First-principles data

titanium manganese platinum antimonide TiMn2Pt3Sb3 (space group Imm2), double counting: fixed, kelvin: 600
functional: PBEsol+DMFT at 600 K with a fixed double counting
magnetic ions' share of the states at the poorer edge of the gap by DMFT, taken as 0 if there is no gap or a wide band sets it: 0.0 %

GdCmO3 (space group P3m1)
functional: hybrid DFT (HSE06)
calculated band gap: 4.76 eV

yttrium tantalum rhenium nitride Y2TaReN6 (space group C2)
functional: r²SCAN, on the structure from r²SCAN, of the electrons alone, at long wavelengths
refractive index in r2SCAN: 2.552
birefringence in r2SCAN: 0.151

Li4Ca13Mg2 intermetallic (space group Immm)
functional: a learned potential, which relaxed it where DFT didn't
volume, as a learned potential alone relaxes it: 36.36 Å³ per atom
formation energy, as a learned potential alone relaxes it: 0.031 eV per atom
energy above rivals, as a learned potential alone relaxes it: 62 meV per atom

Li9Mn2P4H (space group I4/m)
functional: r²SCAN+rVV10
volume: 15.2 Å³ per atom

calcium nickel cobalt oxide CaNiCo3O8 (space group R-3m)
functional: r²SCAN+U
volume: 12.0 Å³ per atom

thallium copper iron oxide Tl4Cu2Fe4O9 (space group P-1)
functional: DFT (r2SCAN)
formation energy: -1.19 eV per atom

strontium iridium phosphide SrIr2P2 (space group P3_121)
functional: DFT (r2SCAN)
calculated least direct gap: 0.38 eV